Formula, Case, Functional, Maximum displacement of a substrate atom due to all O atoms in the supercell [Å], Host-lattice strain energy per cell due to all O atoms [eV]
the transition state for diffusion of O into the Si/Ti-terminated C54-TiSi2(131) surface, "axes a < b < c, the most weakly bound atom of an adsorbed layer of 9.5 O atoms/nm² (7 per cell), with the others left on the surface, between its most stable site on the surface and that up to 2.15 Å deep", rev-vdW-DF2, 1.21, 3.12